Calculated properties

formula & space group & case & method & remark & result \\
\hline
wurtzite AlN & P63mc & Tc on Al's site, charge -1, spin 5/2, about C3v symmetry, nucleus: Al with 4 N at 1.89 Å, 5.05 Å from the atom with the most spin & DD-PBE0 on HSE06 geometries & - & ²⁷Al nuclear quadrupole coupling constant (NQCC) 0.75 MHz; atomic spin population (Voronoi partitioning) 0.005 electrons \\
sapphire (Al$_{2}$O$_{3}$) & - & complex of Ge substituting for Al and Hf substituting for Al (GeAl–HfAl), charge +1, spin 1/2, about C3 symmetry, nucleus: Al with 6 O at 1.83 to 1.98 Å, 3.4 Å from the atom with the most spin, mean of 3 alike & hybrid DFT (HSE06) & this charge is never the stable one & ²⁷Al nuclear quadrupole coupling constant (NQCC) 2.90 MHz; η$_{Q}$ 0.59; atomic spin population (Voronoi partitioning) 0.002 electrons; s contribution to the site's PAW-sphere spin magnetisation 0.001 electrons; p-projected spin magnetization within the atom's PAW sphere 0.001 electrons; atomic d spin population ρ$_{d}$ (PAW sphere) 0.001 electrons \\